Calculated properties

| crystal | system | theory | N↑ − N↓ in the atom's Voronoi cell [electrons] | s contribution to the site's PAW-sphere spin magnetisation [electrons] | Np↑ − Np↓ in the atom's PAW sphere [electrons] | atomic d spin population ρd (PAW sphere) [electrons] |
|---|---|---|---|---|---|---|
| monoclinic HfO2 | Sr–Nb defect pair (Sr_Hf–Nb_Hf), charge -2, spin 1/2, about C1 symmetry, nucleus: Nb with 7 O at 1.93 to 2.32 Å, part of the defect and with the most spin | HSE | 0.757 | 0.005 | 0.006 | 0.738 |